SrPbO₂ (No. 11) by the RPA on parting layers (on PBEsol's orbitals, with r2SCAN+rVV10's spacing and relaxation) => exfoliation energy by the RPA 16.5 meV/Å²
Mg₁₁Mn₂O₁₃ (No. 2), ion: Cu, by: interstitial, directions: 1 by a learned potential (on structures that it relaxed and DFT didn't) => migration barrier for interstitial Cu along the easiest path, by a learned potential 0.245 eV
BaCN₂ (No. 167) by r²SCAN => net magnetic moment 0.0 μB per atom
Pb₂SnO₄ (No. 135) by r2SCAN+rVV10 => calculated band gap 2.7 eV